DFT results

CdZn₃S₃Se (space group Pm, No. 6); DFT-PBEsol; volume 21.3 Å³ per atom
Sn2GeSe6, sheet; DFT-PBEsol; electron affinity 5.49 eV
In4Al3P3As4 (space group R3m), -0.5% biaxial strain in the (0001) plane; DFT-PBEsol; mean electron mass 0.06 electron masses
rutile germanium dioxide, (001) plane strained biaxially by -0.5%; AM05; energy relative to the unstrained cell 0.505 meV/atom; mean in-plane stress, positive in tension -1.648 GPa
ThPt₂Ge₂ (space group P4/nmm, No. 129); DFT-PBEsol; energy of formation -0.96 eV per atom
SrBiSbO₆ (space group P312, No. 149), at 20 gigapascals; HSEsol; calculated smallest direct gap 3.776 eV
L12 Pd₃Fe; SCAN; volume 14.2 Å³ per atom
Ge₃C (space group P-4m2, No. 115); PET-OMat-S (machine-learned potential); lowest optical phonon at the zone centre (negative if imaginary) 111.1 cm⁻¹